{"compound": "Mo2SSe2Te", "space_group": "Cm, no. 8", "system": "two-dimensional (2D) nanosheet, 3 layers", "method": "r2SCAN+rVV10", "remark": "doubtful", "conduction band minimum below the vacuum level [eV]": 3.63}
{"compound": "Si3Sn", "space_group": "Pmmn, no. 59", "system": "(100) facet, 8.1 Å film, hydrogen-capped", "method": "GGA-PBEsol", "conduction band minimum below the vacuum level [eV]": 3.53}
{"compound": "NbRbS3", "space_group": "Cmc2_1, no. 36", "system": "(010) facet, 12.2 Å film", "method": "HSE", "conduction band minimum below the vacuum level [eV]": 4.55}
{"compound": "CdGe2O5", "space_group": "P-1, no. 2", "system": "(010) facet, 9.9 Å film", "method": "r2SCAN+D3(BJ)-ATM", "conduction band minimum below the vacuum level [eV]": 4.89}
{"compound": "CuNb2O6", "space_group": "P-1", "system": "(100) surface, 7.3 Å film", "method": "r2SCAN+D3(BJ)", "remark": "not the ground state", "conduction band minimum below the vacuum level [eV]": 5.36}
{"compound": "MgPb3S2Se2", "space_group": "R-3m, no. 166", "system": "(10-10) facet, 3.6 Å film", "method": "HSE", "conduction band minimum below the vacuum level [eV]": 4.01}
{"compound": "Sb6Se4Te5", "space_group": "C2/m, no. 12", "system": "two-dimensional (2D) nanosheet, 2 layers", "method": "LDA", "conduction band minimum below the vacuum level [eV]": 4.73}
{"compound": "alpha-tellurium dioxide", "system": "(100) facet, 9.7 Å film", "method": "GGA-PBEsol", "conduction band minimum below the vacuum level [eV]": 3.00}
{"compound": "In2TeS", "space_group": "Pmn21", "system": "(110) surface, 15.6 Å film", "method": "r²SCAN", "conduction band minimum below the vacuum level [eV]": 4.09}
{"compound": "MgNb2S4", "space_group": "Pnnm, no. 58", "system": "(001) facet, 8.4 Å film", "method": "TASK", "conduction band minimum below the vacuum level [eV]": 3.58}
{"compound": "α-lithium magnesium nitride", "space_group": "F-43m, no. 216", "system": "(110) facet, 8.8 Å film", "method": "r²SCAN", "conduction band minimum below the vacuum level [eV]": 2.47}
{"compound": "MgHgO2", "space_group": "C2/c", "system": "(001) surface, 5.3 Å film", "method": "r²SCAN", "conduction band minimum below the vacuum level [eV]": 3.14}
{"compound": "Li2N2Ti", "space_group": "P-3m1, no. 164", "system": "(11-20) facet, 9.1 Å film", "method": "HSE12s", "conduction band minimum below the vacuum level [eV]": 1.65}
{"compound": "MgMoO6Te", "system": "Ta_Mo defect in a sheet, 1 in 4", "method": "GGA-PBEsol", "remark": "doubtful", "conduction band minimum below the vacuum level [eV]": 7.65}
{"compound": "BaCoO2", "space_group": "P3121", "system": "(10-10) surface, 11.5 Å film", "method": "r²SCAN", "remark": "doubtful: the cell isn't fully relaxed", "conduction band minimum below the vacuum level [eV]": 2.35}
{"compound": "BaSbO2Cl", "space_group": "Cmcm", "system": "(100) surface, 11.6 Å film", "method": "GGA-PBEsol", "conduction band minimum below the vacuum level [eV]": 2.96}